{"formula": "SrIrAl11", "sg": "C2/m", "xc": "r2SCAN meta-GGA", "ρλ product along the least favorable axis [×10⁻¹⁶ Ω m²]": 20.6}
{"formula": "LaCu4P2", "sg": "R-3m", "xc": "r2SCAN meta-GGA", "average Bader charge of La [e]": 1.52, "average Bader charge of Cu [e]": 0.13, "average Bader charge of P [e]": -1.02}
{"formula": "PbNaCsS2", "sg": "#12", "xc": "HSE06 hybrid DFT", "calculated Eg (direct) [eV]": 2.64, "calculated energy gap including spin-orbit interaction [eV]": 2.20, "calculated smallest direct gap including spin–orbit coupling (SOC) [eV]": 2.42}
{"formula": "Al4Au8Ca", "sg": "#139", "xc": "r2SCAN meta-GGA", "ε2 at 0.5 eV excluding the intraband (Drude) term": 143, "ε2 at 0.75 eV excluding the intraband (Drude) term": 60, "ε2 at 1 eV excluding the intraband (Drude) term": 46, "ε2 at 1.25 eV excluding the intraband (Drude) term": 35, "ε2 at 1.5 eV excluding the intraband (Drude) term": 24, "ε2 at 2 eV excluding the intraband (Drude) term": 13}
{"formula": "Sn2In2Y", "sg": "#63", "xc": "r2SCAN meta-GGA", "DOS at the Fermi level [per eV per atom]": 0.48}
{"formula": "CeBa2SbO6", "sg": "#12", "xc": "r2SCAN+U", "band-gap shift per unit pressure [meV/GPa]": -2.2, "calculated volume deformation potential of the band gap aV [eV]": 0.29, "calculated volume deformation potential of the minimum direct band gap [eV]": 0.23, "relative change in magnetic moment per unit volumetric strain, (dM/M)/(dV/V)": 0.03, "incompressibility K [GPa]": 130}
{"formula": "Nb2Te2S", "sg": "#11", "xc": "r2SCAN meta-GGA", "reflectance at 450 nm [%]": 41, "reflectance at 550 nm [%]": 41, "reflectance at 633 nm [%]": 39, "reflectance at 650 nm [%]": 39}
{"formula": "Co3Ni3S8", "sg": "#166", "xc": "r2SCAN meta-GGA", "plasma energy ħω_p [eV]": 2.18, "root mean square (RMS) electron velocity on the Fermi surface [×10⁵ m/s]": 2.69, "product of resistivity and mean free path [×10⁻¹⁶ Ω m²]": 30.2, "smallest principal plasma frequency [eV]": 2.17, "maximum plasma energy ħω_p [eV]": 2.19, "product of resistivity and electron mean free path along the most favourable axis [×10⁻¹⁶ Ω m²]": 29.7}
{"formula": "KSb(NO3)F3", "sg": "Pbca", "xc": "r2SCAN + SOC", "spin-orbit-induced spin splitting in the valence band [meV]": 0.00, "valence-band spin-splitting coefficient α [eV Å]": 0.00, "spin-orbit-induced spin splitting in the conduction band [meV]": 0.00, "spin-splitting parameter α of the conduction band [eV Å]": 0.00}
{"formula": "C18H10F6", "sg": "#2", "xc": "r2SCAN+rVV10 shifted to the HSE06 gap", "E_onset (direct absorption, α = 10/μm) [eV]": 1.99, "ideal solar cell efficiency for a 0.5 μm thick absorber with direct absorption only [%]": 23.6}
{"formula": "PbB2F8", "sg": "#12", "xc": "r2SCAN meta-GGA", "E_hull [meV per atom]": 0.0, "cohesive energy of the solid [eV/atom]": 5.01, "density [g cm⁻³]": 4.90, "formation energy E_f calculated with spin–orbit coupling (SOC) [eV/atom]": -2.949}
{"formula": "PtPd3Mg4", "sg": "#166", "xc": "r2SCAN meta-GGA", "color coordinate L*": 84, "a*": 0.00, "b* value": 10, "C* value in CIELAB color space": 10}